HSE06 hybrid DFT run on cubic Y₂O₃ [No. 206], Zr-F pair (Zr_Y–F_O), charge +1, spin 1/2, on the Y site with 6 O at a mean 2.28 Å, about C1 symmetry, nucleus: F with 3 Y at 2.29 to 2.42 Å, part of the defect, 2.81 Å from the atom with the most spin (remark: in a test radical the isotropic part was over 25% off the all-electron value) finished: principal fluorine-19 hyperfine coupling closest to zero = 128 MHz, principal value of A(¹⁹F) with the second-largest magnitude = 128 MHz, largest-magnitude principal value of the ¹⁹F hyperfine tensor = 166 MHz, core contribution to the ¹⁹F Fermi-contact hyperfine coupling = -5.17 MHz